At the r2SCAN+rVV10 level, WMo3Te2Se6 in P-6m2, hexagonal shows a mean Bader basin volume (W) of 14.6 Å³, a mean Bader basin volume (Mo) of 14.5 Å³, a mean Bader basin volume (Te) of 27.9 Å³ and a mean Bader basin volume (Se) of 24.6 Å³. According to r2SCAN, NiAsP in Pmn21 has a quadrupole coupling size (As) of 42.0 MHz, a highest NQR line (As) of 21.0 MHz, a field gradient Vzz (P) of 3.50 ×10²¹ V/m² and a field gradient's asymmetry (P) of 0.04.